Computed values

HSEsol predicts that a neutral Pt-site vacancy (site 3 of 3) in tetragonal Al$_3$Pt$_4$ScLa$_2$ (P$\bar{4}$m2) (30-atom supercell) has a DOS within ~0.4 eV of E$_F$ of 0.565 states/eV per atom.
HISS gives tetragonal ordered Cd$_{0.2}$Hg$_{0.4}$Zn$_{0.4}$Te (I$\bar{4}$m2) a calculated E$_g$^dir of 1.247 eV.
DFT (PBEsol) predicts that a (001) slab of monoclinic Cu$_6$NiSc$_2$ (C2/m) (11.2 Å thick film) has a DOS within ~0.2 eV of E$_F$ of 0.598 states/eV per atom.
DFT (PBEsol) predicts that Zr6SeS3 (Amm2) has a formation energy from the elements of -1.28 eV per atom.